Crystal  Symmetry  Theory  Result
Sr2Sb  I4/mmm  DFT (r2SCAN)  spectral bandwidth of optical hyperbolicity 0.13 eV; C* value in CIELAB colour space 13; lightness index L* 62; a* value -1; CIELAB b* -13; solar absorptance of a flat surface 70 %
orthorhombic ZnIn2Cl4  Pnma  r2SCAN+rVV10  formation energy -1.2 eV atom⁻¹
monoclinic Tl2TiO3  P2_1/m  hybrid DFT (HSE06)  computed VBM–CBM gap 2.9 eV
orthorhombic TaNS  Pmmn  r2SCAN+rVV10  density ρ 7.26 g/cm^3; E_coh 6.57 eV atom⁻¹